| Formula | Symmetry | Method | Result |
|---|---|---|---|
| strontium zinc arsenide SrZn₂As₂ | P3̄m1, No. 164 | r2SCAN | magnitude of e²qQ/h at the Zn site 2.51 MHz; maximum zinc nuclear quadrupole resonance (NQR) frequency 0.752 MHz; electric field gradient (EFG) V_zz at arsenic nuclei -2.71 ×10²¹ V/m²; EFG asymmetry parameter η at the As site 0.00; magnitude of e²qQ/h at the As site 20.4 MHz; maximum arsenic nuclear quadrupole resonance (NQR) frequency 10.2 MHz |
| In₂GeSe₄ | C2/m, No. 12 | r2SCAN+rVV10 | band gap pressure coefficient -26.5 meV/GPa; theoretical volume deformation potential of the band gap a_V 1.36 eV; theoretical derivative of the smallest direct gap with respect to ln V 5.56 eV; bulk modulus 51.4 GPa |
| C₆H₅Cl₃Se | P1̄, No. 2 | r2SCAN+rVV10 shifted to the HSE06 gap | photon energy at which the direct absorption coefficient reaches 1 μm⁻¹ 3.47 eV; theoretical absorption edge offset above E_g 0.45 eV; photon energy at which the direct absorption coefficient reaches 10 μm⁻¹ 3.69 eV; direct contribution to the absorption coefficient at 589 nm 0.00 per μm; ideal solar conversion efficiency of a 0.5 micron thick PV cell without phonon-assisted absorption 2.2 % |
| CaPtGeSi₂ | I4mm, No. 107 | r2SCAN | shortest Pt–Si distance 2.39 angstrom; shortest Pt–Ge distance 2.47 angstrom; shortest Ca–Ge distance 3.18 angstrom |
| magnesium manganese selenide Mg₂MnSe₃ | Imm2, No. 44 | r2SCAN+rVV10 | elastic tensor component C44 23.5 GPa; elastic tensor component C55 23.6 GPa; elastic tensor component C66 9.2 GPa |
| Cd(HF)(AsF₆)₂ | P2₁/c, No. 14 | r2SCAN | number of electrons in occupied 4d states per Cd atom 10; occupied Cd 4d band centre relative to the VBM -4.58 eV; number of electrons in occupied 4s states per As atom 0.6; occupied As 4s band centre relative to the VBM -8.54 eV; number of electrons in occupied 4p states per As atom 0.9; occupied As 4p band centre relative to the VBM -4.62 eV |
| β-oxovanadium(V) phosphate | - | r2SCAN | average Bader volume of V 6.6 Å^3; average Bader volume of P 2.7 Å^3; average Bader volume of O 14.8 Å^3 |
| lanthanum rhodium copper germanide La₂Rh₃CuGe₄ | P4̄m2, No. 115 | r2SCAN | CIE L* 73; CIELAB a* 3; CIELAB yellow-blue coordinate b* 5; CIE 1976 a,b chroma 6 |
| tungsten molybdenum sulfide W₂MoS₆ | P6̄m2, No. 187 | HSE06 | theoretical minimum direct band gap 1.90 eV; theoretical band gap in the presence of spin-orbit coupling 1.39 eV; theoretical smallest same-k valence-to-conduction gap with SOC 1.63 eV |
| copper scandium tin telluride CuScSnTe₃ | Pnma, No. 62 | r2SCAN+rVV10 | energy spacing of the two uppermost valence bands 0.07 eV |
| LaCuAl₃ intermetallic | I4mm, No. 107 | r2SCAN | magnitude of e²qQ/h at the Cu site 2.51 MHz; maximum copper nuclear quadrupole resonance (NQR) frequency 1.25 MHz |
| Ba₃SrY₂Sb₂O₁₂ | R3, No. 146 | r2SCAN | bulk/shear modulus ratio 2.13; compressional wave velocity 6.07 km/s; transverse elastic wave velocity v_t 3.26 km/s; mean acoustic wave velocity 3.64 km/s; T_D 441 K; minimum lattice thermal conductivity 1.2 W/mK |
| scandium bismuth selenide Sc₄BiSe₂ | Cmcm, No. 63 | r2SCAN | number of electrons in occupied 3d states per Sc atom 2.0; DOS-weighted average of E − E_F over occupied Sc 3d states -2.22 eV; number of electrons in occupied 6s states per Bi atom 1.7; DOS-weighted average of E − E_F over occupied Bi 6s states -11.60 eV; number of electrons in occupied 6p states per Bi atom 4.0; DOS-weighted average of E − E_F over occupied Bi 6p states -3.10 eV |
| C₂H₈BiGeNS₄ | P2₁, No. 4 | r2SCAN+rVV10 | average Bader volume of N 10.4 Å^3; average Bader volume of H 5.6 Å^3; average Bader volume of Bi 22.9 Å^3; average Bader volume of Ge 12.3 Å^3; average Bader volume of C 9.9 Å^3; average Bader volume of S 30.6 Å^3 |
| SrAu₂In₂ intermetallic | Pnma, No. 62 | r2SCAN | theoretical band gap E_g 0.00 eV |
| Zn4O(AsO4)2 | P21/c | r2SCAN + SOC | spin splitting ΔE_VB 0.00 meV; valence-band spin-splitting strength α_v 0.00 eV Å; SOC-induced conduction-band spin splitting 0.00 meV; spin-splitting strength α in the conduction band 0.00 eV Å |